DFT results

Calculations on WS2 in P63/mmc (-2.4% biaxial strain in the (0001) plane) with r2SCAN+D3(BJ)-ATM yield a minimum optical phonon frequency ω_min at the Γ point (imaginary modes negative) of 24.42 1/cm. Calculations on cubic ordered Ba0.25Sr0.75F2 in Pm-3m with PBE (remark: doubtful) yield a reciprocal of the direction-averaged inverse hole effective mass of 2.964 m0.